r2SCAN meta-GGA gives Ba₃AgTeO₆Cl (P2₁/m) a calculated energy gap of 1.50 eV.

r2SCAN meta-GGA gives NiPtSi (P4/nmm) a G of 78 GPa and a Young modulus of 211 GPa.

r²SCAN+rVV10 predicts that Ba₂CaB₂N₄ (P2₁/c) has an average volume per atom of 16.8 Å3/atom.

r2SCAN meta-GGA gives Sc₅As₄Se (Immm) an average volume per atom of 20.5 Å3/atom.

r2SCAN meta-GGA predicts that Zr₃Ti₄N₈ (R-3m) has an average volume per atom of 11.1 Å3/atom.

r2SCAN meta-GGA gives Zr₁₆Co₂As₁₇ (P-3m1) a bulk modulus of 128 GPa.

r2SCAN meta-GGA gives Co2VSi (Fm-3m) a density of 7.33 g/cc, an E_hull (compound itself excluded from the hull) of -59 meV atom⁻¹, an E_coh of 5.16 eV atom⁻¹ and a DOS at the Fermi level of 0.67 per eV per atom.

HSE06 hybrid DFT predicts that W₄O₁₁ (P2/c) has a calculated direct band gap of 0.78 eV.

HSE06 hybrid DFT predicts that ordered In₁.₅Ga₀.₅O₃ (R-3) has a formation energy from the elements of -1.69 eV atom⁻¹.

r²SCAN+U, scaled to measurement predicts that Mg₆Zn₅In₂Sb₂O₁₈F₂ (I-4) (ion: Mn2+) has a Mn²⁺ emission energy (r2SCAN+U) of 2.64 eV.

r2SCAN meta-GGA gives KTlBa₅Nb₈O₂₆ (P2) a percentage of total facet area from the dominant form in the equilibrium morphology of 82 % and an elongation of the Wulff polyhedron of 1.

r2SCAN meta-GGA predicts that V2W (Fmmm) has a G of 77 GPa and a Young modulus of 208 GPa.